First-principles data

When BaSrSnGe (space group #38) is calculated with r²SCAN, the L* value is 71, the CIELAB a* is 4, the b* coordinate in CIELAB colour space is -3 and the C* (CIELAB color) is 5.

When Ca4Ag3In (space group #166) is calculated with r²SCAN, the L* value is 74, the CIELAB a* is 18, the b* coordinate in CIELAB colour space is 5 and the C* (CIELAB color) is 19.

We ran r²SCAN on Pd3Sb (space group Pmmn) and found that its L* value is 78, its CIELAB a* is 0.00, its b* coordinate in CIELAB colour space is 7 and its C* (CIELAB color) is 7.

We ran r²SCAN on LaMg2N2 (space group #164) and found that its L* value is 48, its CIELAB a* is 8, its b* coordinate in CIELAB colour space is -11 and its C* (CIELAB color) is 13.

We ran r²SCAN on Ni12Sn3Sb (space group P4/mmm) and found that its L* value is 83, its CIELAB a* is 0.00, its b* coordinate in CIELAB colour space is 13 and its C* (CIELAB color) is 13.

We ran r²SCAN on MgRh4Zn5 (space group #12) and found that its L* value is 81, its CIELAB a* is -1, its b* coordinate in CIELAB colour space is 6 and its C* (CIELAB color) is 6.

When Fe3Rh (space group #225) is calculated with r²SCAN, the L* value is 81, the CIELAB a* is 2, the b* coordinate in CIELAB colour space is 6 and the C* (CIELAB color) is 7.

When ZrRh4Zn2Al (space group #123) is calculated with r²SCAN, the L* value is 77, the CIELAB a* is -3, the b* coordinate in CIELAB colour space is 2 and the C* (CIELAB color) is 3.

When La2HfZrPt2 (space group #72) is calculated with r²SCAN, the L* value is 77, the CIELAB a* is 1, the b* coordinate in CIELAB colour space is 1 and the C* (CIELAB color) is 2.

When Sr3Ag2In9 (space group #71) is calculated with r²SCAN, the L* value is 84, the CIELAB a* is 0.00, the b* coordinate in CIELAB colour space is -1 and the C* (CIELAB color) is 1.

When LiV4Ru5 (space group #123) is calculated with r²SCAN, the L* value is 84, the CIELAB a* is -1, the b* coordinate in CIELAB colour space is 0.00 and the C* (CIELAB color) is 1.

When Pt2Ag3Au3 (space group #71) is calculated with r²SCAN, the L* value is 82, the CIELAB a* is 2, the b* coordinate in CIELAB colour space is 4 and the C* (CIELAB color) is 5.